amorphous InGaZnO_x (In/Ga/Zn molar ratio 2/1/3), O atom (bonded to 1 In, 1 Ga and 2 Zn; 2.87 Å from the defect) at interstitial H (charge -1; as a hydroxyl; nearest metals Zn at 2.4 Å, Ga at 2.4 Å, In at 2.6 Å, In at 2.8 Å and Zn at 3.0 Å)
functional: LAK on r²SCAN geometries
remark: such values missed their lab check; a learned potential made the glass; metals trap two of the electrons, and in HSE06 such forms are almost never as stable as charge +1
¹⁷O NMR quadrupolar coupling parameter C_Q: -3.28 MHz